{"compound": "Zr-substituted anatase TiO2 (1 Zr on Ti sites per 8 formula units)", "system": "(001) layer biaxially strained by -2%, P1 space group", "method": "r²SCAN+rVV10", "remark": "not checked against measurements", "strain energy relative to the stress-free cell [meV per formula unit]": 25.6, "mean in-plane stress (positive if tensile) [GPa]": -5.7}
{"compound": "non-crystalline Ga-Zn oxide of metal composition Ga:Zn = 1:2", "system": "Ga atom (bonded to 5 O; 3.46 Å from the defect) at interstitial H (charge -1; as a hydroxyl; nearest metals Ga at 2.3 Å, Zn at 2.4 Å, Ga at 2.7 Å, Ga at 2.8 Å and Zn at 2.9 Å)", "method": "DFT (r2SCAN)", "remark": "such values missed their lab check; a learned potential made the glass; metals trap two of the electrons, and in HSE06 such forms are almost never as stable as charge +1", "quadrupole coupling C_Q of ⁷¹Ga [MHz]": -9.7, "field-gradient asymmetry η": 0.66}
{"compound": "amorphous indium gallium zinc oxide with an atomic ratio of In:Ga:Zn = 2:1:1", "system": "Zn atom (bonded to 4 O; 3.16 Å from the defect) at an O vacancy (charge +2; the missing O was bonded to 2 In and 1 Zn; nearest metals In at 2.2 Å, Zn at 2.4 Å, In at 2.4 Å, In at 3.1 Å and Zn at 3.2 Å)", "method": "DFT (r2SCAN)", "remark": "such values missed their lab check; a learned potential made the glass", "quadrupole coupling C_Q of ⁶⁷Zn [MHz]": 48.4, "field-gradient asymmetry η": 0.18}
{"compound": "decomposition of surface-bound CH2CN to surface-bound CH2 and CN on silicon-terminated TaSi2(10-12)", "method": "rev-vdW-DF2", "remark": "this method missed its lab check; the surface itself rearranges", "activation barrier from the adsorbed reactant [eV]": 0.45}
{"compound": "gas-phase reaction AlF2Cl → AlF2 + Cl", "method": "a collision-limit estimate on ωB97M(2)//PBE0-D3(BJ)", "remark": "not checked against measurements", "log10 of an upper bound on the high-pressure rate constant in s⁻¹ (200 °C)": -36.0, "log10 of an upper bound on the high-pressure rate constant in s⁻¹ (300 °C)": -26.8, "log10 of an upper bound on the high-pressure rate constant in s⁻¹ (400 °C)": -20.3}
{"compound": "non-crystalline In-Ga oxide of metal composition In:Ga = 3:1", "system": "O atom (bonded to 3 In and 1 Ga; 3.43 Å from the defect) at interstitial H (charge -1; as H on metal; nearest metals Ga at 1.7 Å, In at 1.7 Å, Ga at 2.6 Å, In at 2.9 Å and In at 3.4 Å)", "method": "HSE06 on r²SCAN geometries", "remark": "such values missed their lab check; a learned potential made the glass; usually not the lowest form at this charge; includes a lasting rearrangement of the glass", "quadrupole coupling C_Q of ¹⁷O [MHz]": 2.44}
{"compound": "the reaction CCCHCCF* → CCCHCC* + F* on θ-CuAl2(001)", "method": "non-spin-polarized r²SCAN+rVV10//rev-vdW-DF2", "remark": "the same calculation in rev-vdW-DF2 missed its lab check; these minima needn't be the lowest", "forward barrier from the local minimum just before the transition state [eV]": 0.298, "reverse barrier from the local minimum just after the transition state [eV]": 1.932}
{"compound": "Si2N2O (disilicon dinitride oxide)", "space_group": "Cmc21", "system": "substitutional antimony impurity at the silicon site (Sb(Si)), most stable configuration of each charge state", "method": "DD-r²SCAN", "remark": "the supercell may bias an open shell's anisotropy; not checked against measurements", "slope of the formation energy with tensile biaxial strain in the (001) plane (charge 0) [meV/%]": -193, "slope of the formation energy with tensile strain under uniaxial stress along [100] (charge 0) [meV/%]": -115}
{"compound": "quartz (silicon dioxide)", "space_group": "P3221", "system": "tin–oxygen defect pair (Sn(Si)–O(i)), charge +1, spin 1/2, about C1 symmetry, nucleus: Si with 4 O at 1.60 to 1.62 Å, 4.33 Å from the atom with the most spin", "method": "hybrid DFT (HSE06)", "remark": "the isotropic part lacks core polarization", "principal ²⁹Si hyperfine value (smallest in size) [MHz]": 0.40, "principal ²⁹Si hyperfine value (middle in size) [MHz]": 0.89, "principal ²⁹Si hyperfine value (largest in size) [MHz]": 0.98}
{"compound": "O loss from GeO(OH)⁺ to give Ge(OH)⁺ in the gas phase", "method": "ωB97M-V//ωB97X-D3(BJ)", "remark": "not checked against measurements", "dissociation energy at 0 K [eV]": 1.40}
{"compound": "reaction Mo(CH2CHCH2)Cp(CO)2* → MoCp(CO)2* + CH2CHCH2* on Mo(110) precovered with 1.1 (Cp) per nm²", "system": "1.75 nm² surface supercell", "method": "harmonic transition-state theory on r²SCAN+rVV10//rev-vdW-DF2", "remark": "the same calculation in rev-vdW-DF2 missed its lab check on clean surfaces' barriers; it may split as it lands; the saddle has no imaginary mode on a rigid slab; may be too fast, as any rise to the separated fragments isn't counted", "log10 of the forward rate constant in s⁻¹ (200 °C)": 11.3, "log10 of the forward rate constant in s⁻¹ (300 °C)": 11.6, "log10 of the forward rate constant in s⁻¹ (400 °C)": 11.7}
{"compound": "wurtzite gallium(III) nitride", "space_group": "P63mc", "system": "cobalt interstitial (Co(i)), charge +1, spin 1, about C3v symmetry, nucleus: Co with 6 N at 2.13 to 2.41 Å and 6 Ga at 2.26 to 2.56 Å, part of the defect and with the most spin", "method": "r²SCAN on HSE06 geometries", "remark": "transition-metal guests' couplings missed their lab check; the orbital term is left out, and may be large; in a test radical the isotropic part was over 25% off the all-electron value", "isotropic ⁵⁹Co hyperfine coupling a [MHz]": -124, "axial ⁵⁹Co hyperfine coupling b (A∥ = a + 2b) [MHz]": -13.4}
{"compound": "OH on clean TiN(100)", "system": "associative (non-dissociative) adsorption at 0.86 nm⁻²", "method": "vdW-DF2", "remark": "the same calculation in r2SCAN+rVV10 missed its lab check", "adsorption energy (negative if bound) [eV]": -3.96}
{"compound": "a free-standing (111) film of 2 cation layers cut from monoclinic (P21/c) ZrO2", "system": "bare", "method": "r²SCAN+rVV10", "remark": "not checked against measurements; the k-mesh can miss a band edge", "ionisation energy (mean of both faces) [eV]": 7.09, "electron affinity (mean of both faces) [eV]": 2.70, "calculated band gap (counting any surface states) [eV]": 4.39}
{"compound": "gaseous Ge(NEtMe)4", "method": "PBE0-D3(BJ)", "dipole moment [D]": 0.00, "HOMO energy [eV]": -5.84, "calculated HOMO-LUMO gap [eV]": 5.61, "zero-point energy [kJ/mol]": 1164.8, "standard entropy at 298 K [J/(mol K)]": 669, "harmonic wavenumber of the strongest infrared band [cm-1]": 2974}
{"compound": "Ru4Al3B2", "space_group": "P4/mmm", "system": "r2SCAN-optimized geometry", "method": "DFT (PBEsol)", "mean Fermi velocity [×10⁵ m/s]": 4.72}